We ran optB86b-vdW on a zinc-on-palladium substitution in ThPd4Al8 (space group No. 139) (25% Zn-doped) and found that its density of states within about 0.4 eV of the Fermi level is 0.317 states/eV per atom.

We ran LDA on a sheet of GeBi2Se2Te2 (space group No. 160) (1-layer) (remark: doubtful: the gap is so narrow that the bands may be crossed or inverted) and found that its theoretical band gap is 0.12 eV.

When the (11-20) surface of CaCuAlSb2 (space group P3m1) (8.8 Å film) is calculated with PBEsol, the electron affinity is 3.43 eV.

When HgTeWO6 (100) (space group No. 113) (10.6-Å-thick slab) is calculated with PBE, the ionization potential is 7.52 eV.

When the (100) face of niobium diphosphide (NbP2) (space group No. 12) (11.6-Å-thick slab) is calculated with PET-MAD-S 1.6 (machine-learned potential), the surface energy is 2.20 J/m².

When ordered Mg0.5Zn0.5O (space group No. 123) is calculated with SevenNet-0 (machine-learned potential), the highest zone-centre vibration of the computed cell is 458.3 cm⁻¹ and the energy of mixing from ZnO and MgO in the Fm-3m structure is -11.21 meV/atom.

We ran PBEsol on a neutral F vacancy in a sheet of SrBiTe2F (20-atom cell) (remark: doubtful: the k-mesh, or the interpolation on it, may be too coarse) and found that its height between the outermost atoms is 12.20 Å, its mean outward shift of the defect site's first shell of neighbours is 0.155 Å and its largest shift of a host atom is 0.155 Å.

When a bismuth-on-silicon substitution (next to 4 Mo, 2 Si and 4 W) in W2Mo3Si3 (space group No. 15) (site fraction 1/12) is calculated with r2SCAN, the density of states within about 0.4 eV of the Fermi level is 0.579 states/eV per atom.